At the r²SCAN+rVV10 level, Hf substituting for Ti at the head-to-tail 90° (101) domain wall in tetragonal PbTiO3 (net defect charge 0, site x = 0.5, y = 0.5, z = 0.5 in the nonpolar parent's cell, 89 Å² of domain boundary per defect) shows a shortest bond of Hf (at its best place at the wall) of 1.99 Å, a Bader charge of Hf (at its best place at the wall) of 2.68 e, a shortest bond of Hf (in its preferred domain) of 1.95 Å and a Bader charge of Hf (in its preferred domain) of 2.66 e.